crystal	symmetry	case	theory	remark	result
hydroxylated α-Al2O3(0001), with 15.3 bridging OH per nm²	-	one impact of a neutral 50 eV Ar atom, incident along the normal, on a line that passes 1.44 Å from H 0.8 Å above the top and 0.95 Å from O at the top, slab at 0 K, at the moment of the greatest force on the projectile	r²SCAN molecular dynamics	one trajectory, not a mean	force acting on the projectile 28.3 eV/Å; rNN(projectile–O) 1.57 Å; projectile position along the inward surface normal, with the highest host atom as zero -0.89 Å
the aqueous cleavage of the Zr-N bond of ZrF3-NH2 (a cluster model of the oxidised surface of a nitride of Zr) by F⁻	-	3 further explicit waters, etchant at 1 mol/L, a path on which the metal first binds the new group	LC-ωPBE-D3(BJ)/SMD//B3LYP-D4	this method missed its lab check; includes the metal's uptake of water; the metal may hold too few waters	Gibbs free energy of the reactant complex relative to the separated reactants at 25 °C -127.5 kJ mol⁻¹; ΔG of TS1 for Zr-F bond formation at 25 °C with respect to the separate reactants -98.2 kJ mol⁻¹; Gibbs free energy of the intermediate (bond intact, new non-water ligand on the metal) relative to the separated reactants at 25 °C -167.2 kJ mol⁻¹; ΔG of TS2 vs. separated reactants (Zr–N cleavage, 25 °C) -113.4 kJ mol⁻¹; ΔG(separated reactants → product complex) at 25 °C -160.1 kJ mol⁻¹
La_Hf at the (101) twin boundary in monoclinic HfO2	-	Hf site at 3.4 Å from the boundary plane, net charge -1, 1 solute/0.82 nm²	r2SCAN	not checked against measurements; no finite-size charge correction	segregation energy from substitutional solution in the HfO2 bulk (negative when the solute is bound) -0.79 eV
clean (100) surface of silicon with p(2×2) ordering of buckled dimers	-	Cl atom (in Cl3Mo; bonded to Mo) of reacted MoCl5 (split into Cl3Mo (on Si) and 2 × Cl (on Si)), at a coverage of 0.85/nm²	HSE06 ΔSCF on r²SCAN+rVV10 geometries	its lab check passed, but had no case like this; other products may be lower	BE(Cl 2p3/2) relative to E_vac of the surface prior to adsorption (single-line experimental calibration) 202.83 eV
hexagonal La2O3	-	fluorine incorporated on the oxygen sublattice paired with germanium incorporated on the lanthanum sublattice, charge 0, on the O site with 4 La at 2.37 to 2.45 Å, atom: F with 3 La at 2.46 to 2.50 Å, 3 O at 2.81 to 3.09 Å and 1 Ge at 3.05 Å, part of the defect	r2SCAN	-	ground-state Bader charge of F -0.83 e
reaction Al(CH3)2Cl* → Al(CH3)Cl* + CH3* on Al-terminated RuAl(100) precovered with 2.5 Me-amd per nm²	-	1.61 nm² cell, Me-amd: N,N'-dimethylacetamidinate	harmonic transition-state theory on rev-vdW-DF2	this method missed its lab check on clean surfaces' barriers; the layer rearranges into a higher form than its reference, and a lower one may exist; may be too fast, as any rise to the separated fragments isn't counted	log10 k_fwd (s⁻¹) at 200 °C 3.9; log10 k_fwd (s⁻¹) at 300 °C 5.5; log10 k_fwd (s⁻¹) at 400 °C 6.6
monoclinic ZrO2	-	germanium incorporated on the zirconium sublattice paired with tantalum incorporated on the zirconium sublattice, 0 charge state, S = 1/2, symmetry close to C1	PBEsol on HSE06 geometries	this charge is never the stable one	total spin-up minus spin-down population of the Ge atoms 0.42 electrons; total spin-up minus spin-down population of the O atoms 0.49 electrons; total spin-up minus spin-down population of the Ta atoms 0.01 electrons; total spin-up minus spin-down population of the Zr atoms 0.07 electrons
amorphous GaZnO_x (Ga/Zn = 2/1)	-	Ga atom (bonded to 4 O; 3.41 Å from the defect) at interstitial H (charge -1; as H on metal; nearest metals Ga at 1.5 Å, Ga at 3.3 Å, Zn at 3.3 Å, Ga at 3.3 Å and Ga at 3.4 Å)	LAK on r²SCAN geometries	such values missed their lab check; a learned potential made the glass; usually not the lowest form at this charge; includes a lasting rearrangement of the glass; the sign means little, as η is near 1	C_Q (e²qQ/h) of ⁷¹Ga -21.5 MHz
amorphous GaZnO_x (Ga/Zn = 5/1)	-	Zn atom (bonded to 4 O at 1.96 to 2.07 Å), quenched, defect-free, sample ID 8	r²SCAN with semicore states	such values missed their lab check; a learned potential made the glass; the sign means little, as η is near 1	nuclear quadrupole coupling constant C_Q of ⁶⁷Zn 19.2 MHz
SiH(CH3)3···Al(CH3)2Cl product complex formed by gas-phase ligand exchange between SiHCl(CH3)2 and Al(CH3)3	-	singlet spin state	ωB97X-D3(BJ)	-	relative entropy at 298 K and 1 bar (vs. separated reactants) -162.3 J/(mol K); Si–Al distance for the extra bond between the two reactants 3.17 Å; Mayer bond order of the additional Si–Al bond between the two reactants 0.12; H–Al distance for the extra bond between the two reactants 1.89 Å; Mayer bond order of the additional H–Al bond between the two reactants 0.22; Hirshfeld fragment charge (first reactant) -0.02 e
bare, unpassivated (001) surface of the C54 polymorph of TiSi2	-	C atom (bonded to H, 2 C and Ru; one of 3 alike) of intact adsorbed RuCp2, at a coverage of 0.64/nm²	r²SCAN ΔSCF on r²SCAN+rVV10 geometries	its lab check passed, but had no case like this; the thin slab distorts; the surface is metastable, as it has a lower form; partly dissociated, with a bond stretched by over 18%; a bond of the surface opens	C 1s binding energy (referenced to the Fermi level, calibrated to one measured line) 284.20 eV
ordered Mg0.5Zn0.5O	Pmc2_1	cerium incorporated on the zinc sublattice, atomically ordered alloy	r2SCAN	-	unpaired-spin count for q = +2 0.0; unpaired-spin count for q = +1 1; m_loc(Ce), q = +1, PAW-sphere projection 0.94 μB
diamond (C)	-	substitutional zinc impurity, charge +1, spin 3/2, about Td symmetry, nucleus: C with 3 C at 1.50 Å and 1 Zn at 1.82 Å, with the most spin, mean of 4 alike	HSE06	-	isotropic ¹³C hyperfine coupling constant 17.8 MHz; dipolar ¹³C hyperfine coupling constant T (A∥ = a_iso + 2T) 15.9 MHz; local spin population from Voronoi analysis 0.393 electrons; PAW-sphere s spin population of the atom 0.016 electrons; p-projected spin magnetization within the atom's PAW sphere 0.263 electrons
MgO	Fm-3m	Al on Mg's site next to interstitial H, charge +1, spin 1/2, about Cs symmetry, nucleus: H with 4 Mg at 1.84 to 1.91 Å and 4 O at 1.91 to 1.98 Å, part of the defect and with the most spin	r²SCAN on HSE06 geometries	this charge is never the stable one	¹H isotropic hyperfine coupling constant 1198 MHz; ¹H dipolar hyperfine coupling T (A∥ = a_iso + 2T) 1.76 MHz; local spin population from Voronoi analysis 0.493 electrons
Ca-Hf co-doped h-BN-like Al0.67Sc0.33N (8.33% Ca, 8.33% Hf of cation sites), constrained to be planar	-	relaxed lattice parameters and positions (zero stress), one Al24Sc16Hf4Ca4N48 SQS, no configurational averaging	r²SCAN+rVV10	the same calculation in HSE06 missed its lab check	theoretical Eg (counting any defect levels) 1.44 eV
amorphous In2O3	-	O atom (bonded to 4 In; to 3 In without the defect; 3.74 Å from the defect) at interstitial H (charge -1; as a hydroxyl; nearest metals In at 2.6 Å, In at 2.7 Å, In at 2.9 Å, In at 3.2 Å and In at 3.2 Å)	LAK on r²SCAN geometries	such values missed their lab check; a learned potential made the glass; metals trap two of the electrons, and in HSE06 such forms are almost never as stable as charge +1; includes a lasting rearrangement of the glass	C_Q(¹⁷O) 3.73 MHz
the gas-phase dissociative ionization e⁻ + Pt(C2Me2)(CO)2 → Pt(CO)2 + MeC≡CMe⁺ + 2 e⁻	-	C2Me2: 2-butyne	PBE0-D3(BJ)//ωB97X-D3(BJ)	not checked against measurements	thermodynamic threshold energy at 0 K 10.51 eV
Mg-Hf co-doped h-BN-like Al0.67Sc0.33N (4.17% Mg, 4.17% Hf of cation sites), constrained to be planar	-	relaxed lattice parameters and positions (zero stress), one Al28Sc16Hf2Mg2N48 SQS, no configurational averaging	HSE06 on r²SCAN+rVV10 geometries	not checked against measurements	valence band top measured from that of the wurtzite phase, using anion alignment 1.13 eV; conduction band minimum relative to that of the wurtzite phase, anion-aligned -0.56 eV
GB diffusion of H in the Σ5 (310)[001] symmetric tilt GB of fcc Al	-	-	PBEsol	the same calculation in r2SCAN missed its lab check	Q = E_f + Em along [001] (E_f = 0 if no defect must form) 0.17 eV; Q = E_f + Em along [1-30] (E_f = 0 if no defect must form) 0.23 eV; activation energy in the easiest direction minus the bulk value -0.01 eV; activation energy in the easiest direction minus the bulk value, plus the segregation energy -0.27 eV
ordered Hf0.5Zr0.5O2	Pc	lanthanum incorporated on the hafnium sublattice paired with nitrogen incorporated on the oxygen sublattice, polar orthorhombic polymorph, (001) planes occupied alternately by hafnium and zirconium, defect of net charge +2 at the oxygen position 2.12 to 2.24 Å from 2 Hf and 2.15 to 2.26 Å from 2 Zr	r2SCAN	-	net Bader charge of one oxygen atom located 2.3 Å from the centre of the defect -1.33 e; Bader charge on a single O atom at 2.4 Å from the defect centre, the lower of 2 distinct values there -1.33 e; Bader charge of one O atom 2.4 Å from the defect center (higher value of the 2 types at that distance) -0.88 e; net Bader charge of one oxygen atom located 2.6 Å from the centre of the defect -0.93 e; net Bader charge of one hafnium atom located 2.6 Å from the centre of the defect 2.56 e; net Bader charge of one zirconium atom located 2.7 Å from the centre of the defect 2.62 e
bilayer of MoSiGeN4 (N-Si-N-Mo-N-Ge-N from the bottom) on MoSi2N4 sliding from AbBcBbA BcCaCcB to AbBcBbA CaAbAaC stacking	-	stacking listed bottom to top, anions in uppercase, layers strained to a common in-plane lattice constant	r²SCAN+rVV10	not checked against measurements	interlayer binding energy (in AbBcBbA BcCaCcB stacking) 26.55 meV/Å²; sliding barrier (out of AbBcBbA BcCaCcB stacking) 13.33 meV per unit cell; sliding barrier per area (out of AbBcBbA BcCaCcB stacking) 1.811 meV/Å²; sliding barrier (out of AbBcBbA CaAbAaC stacking) 13.33 meV per unit cell; peak interlayer shear stress (out of AbBcBbA BcCaCcB stacking) 545 MPa
amorphous In-Zn oxide (In:Zn = 5:1)	-	O atom (bonded to 3 In; 3.03 Å from the defect) at two interstitial H from a split H2 (charge 0; as one H on metal and a hydroxyl; the metals nearest to either H are In at 1.8 Å, Zn at 2.3 Å, Zn at 2.4 Å, In at 2.8 Å and In at 2.8 Å)	r2SCAN	not checked against measurements; a learned potential made the glass; with the core hole its sign may differ	O 1s BE shift (initial state only) vs. mean O BE of the defect-free film -0.24 eV; defect-induced initial-state shift in the O 1s binding energy of the same atom 0.14 eV
zinc-blende CdTe	-	bismuth incorporated on the cadmium sublattice, lowest-energy configuration for each charge state	HSE06	not checked against measurements	formation energy relative to the unstrained crystal at -1.5% hydrostatic volume strain, charge +1, Fermi energy at the valence band edge 89 meV; formation energy relative to the unstrained crystal at +1.5% hydrostatic volume strain, charge +1, Fermi energy at the valence band edge -85 meV; strain-induced shift in formation energy under -2% in-plane biaxial strain on (001), q = +1, EF = E_VBM 132 meV; strain-induced shift in formation energy under +2% in-plane biaxial strain on (001), q = +1, EF = E_VBM 7 meV; ΔEf (q = +1, EF = E_VBM) at -1% strain under uniaxial stress along [110] 58 meV; ΔEf (q = +1, EF = E_VBM) at +1% strain under uniaxial stress along [110] 2 meV
N-decorated O vacancy near the interface of amorphous Al2O3 on amorphous InGaZn4O7	-	at a depth of 0.2 Å in amorphous InGaZn4O7 from interface 2	r2SCAN	one site in one model; a lower structure may be missing; includes a wider rearrangement of the stack; not checked against measurements	binding energy Eb referenced to an isolated N atom, positive for a bound state, with the defect charge unchanged at +2 3.02 eV; energy required to remove the N atom to a free atom, with the Fermi level at the VBM of amorphous InGaZn4O7 4.13 eV; energy required to remove the N atom to a free atom, with the Fermi level at midgap of amorphous InGaZn4O7 3.47 eV